DFT results

gaseous SiF2(OSiH3) (name: difluoro(siloxo)silicon) was studied in ωB97X-D3(BJ), where its zero-point energy equals 0.988 eV, its lowest harmonic wavenumber equals 36 cm-1 and its highest harmonic wavenumber equals 2283 cm-1.
Within ωB97X-D3(BJ), gaseous TaClBr2⁻ (quartet, anion of: dibromochlorotantalum) is found to have a zero-point energy of 0.057 eV.
gaseous Ge(NHMe)(NEtMe)⁻ (doublet, anion of: (ethylmethylamido)(methylamido)germanium) was studied in ωB97X-D3(BJ) (remark: the ion is at best metastable), where its zero-point energy equals 4.432 eV.
Within ωB97X-D3(BJ), gaseous Ni(CO)3(NH3) (name: amminetricarbonylnickel) is found to have a zero-point energy of 1.696 eV.